compound	system	method	remark	result
clean Si(001)-2x1	reaction PH3(g) → PH2* + H* (dissociative adsorption) at the two atoms of one dimer (bare Si and bare Si), 2.36 nm² slab cell	transition-state theory on RPBE//r2SCAN+rVV10	r2SCAN+rVV10 missed its lab check on barriers	log10 k (s⁻¹) for barrier crossing from the adsorbed state, 1000 °C 10.2
α-cristobalite SiO2(101) surface with a single-silanol density of 4.9 nm⁻²	reaction O-H* + SiH3(NSi2H6) → O-SiH3* + disilazane (first ligand exchange), 1.63 nm² slab cell	transition-state theory on rev-vdW-DF2//r2SCAN+rVV10	r2SCAN+rVV10 missed its lab check on barriers	log10 k (s⁻¹) for barrier crossing from the adsorbed state, 300 °C 4.9; log10 k (s⁻¹) for barrier crossing from the adsorbed state, 400 °C 5.8
otherwise H-covered Si(001)-2×1 with rebonded SB steps	reaction Si2H6(g) → SiH3* + SiH3* (dissociative adsorption) at two neighbouring rebonded atoms at a step's foot (bare Ge and bare Ge), 4.73 nm² cell	transition-state theory on r2SCAN+rVV10	this method missed its lab check on barriers	log10 k (s⁻¹) for barrier crossing from the adsorbed state, 800 °C 10.5; log10 k (s⁻¹) for barrier crossing from the adsorbed state, 1000 °C 10.7